DFT results

[the study of adsorption in HSE06 (starting from r2SCAN's structures)] Li2IrO3 (lithium iridium oxide) [P21/m], (001) slab, slab: large: CO adsorption energy (HSE06) = -0.82 eV
[r2SCAN] Mg2AlB5 (magnesium aluminum boride) [R-3m]: E_f = -0.2 eV/atom
[r2SCAN+U] MgFeO2 (magnesium iron oxide) [Pmmn]: magnetic moment = 0.0 μB/atom
[r2SCAN] CsRh10Al8Te2 (cesium rhodium aluminum telluride) [P4/mmm]: modulus of rigidity = 60 GPa, Young's modulus = 147 GPa